Crystal  Symmetry  System  Method  Remark  Result
kotulskite (PdTe)  P63/mmc  Cl substituting for Te, 1 in 16  r²SCAN  -  density of electronic states g(E) within roughly 0.4 eV on either side of the Fermi level 0.513 states/eV per atom
YRhPt2  P4/mmm  neutral Pt vacancy, 32-atom cell  HSE06  -  density of electronic states g(E) within roughly 0.4 eV on either side of the Fermi level 0.659 states/eV per atom
BaMg2Ag4Zn  R-3m, rhombohedral  neutral Ag monovacancy (4-fold site), 32-atom simulation cell  r2SCAN+SOC  -  density of electronic states g(E) within roughly 0.4 eV on either side of the Fermi level 0.417 states/eV per atom
Bi3AsS3  P21/m, monoclinic  Ge atom occupying an As lattice site, on 1 of 4 sublattice sites  r²SCAN  -  substitutional energy 1.36 eV
Ba4AsP  P4/mmm, tetragonal  -  MACE-MPA-0 (machine-learned potential)  -  C44 4.81 GPa; νH 0.360; longitudinal sound speed in the polycrystalline material 2.922 km/s; polycrystalline transverse sound velocity 1.368 km/s; Debye characteristic temperature from elastic data 134.8 K
HfSe  I41md  -  HSE06  doubtful: the k-points may have missed a band edge, or a crossing of bands  calculated maximum bandgap in the neighbourhood of the Fermi energy 0.211 eV; calculated E_gap (HOMO-LUMO) 0.211 eV
Cs2NaCrF6  Fm-3m, cubic  (110) facet, film thickness 6.1 Å  HSE06  -  ionisation energy 6.46 eV
W2CoRuCu3Ni  C2/m, monoclinic  -  HSE06  -  density of electronic states g(E) within roughly 0.4 eV on either side of the Fermi level 0.385 states/eV per atom; spin polarization around the Fermi energy -0.55 %; largest local magnetic moment (spin contribution) 2.266 μB
Ti2WC2  R3m, rhombohedral  Mo atom occupying a W lattice site, dopant: Mo, 14.3%  r²SCAN  -  density of electronic states g(E) within roughly 0.4 eV on either side of the Fermi level 0.287 states/eV per atom
NpS2  P4/nmm, tetragonal  (001) facet, film thickness 22.4 Å  PET-OMat-S (machine-learned potential)  -  surface energy per unit area 0.52 J/m^2
La2CoCuC  P4/mmm  neutral Co interstitial, 30-atom cell  PBEsol  -  maximum host-atom displacement 0.566 Å
Cs2IrPdO6  P-3m1, trigonal  -  rSCAN  not the ground state  largest local magnetic moment (spin contribution) 1.470 μB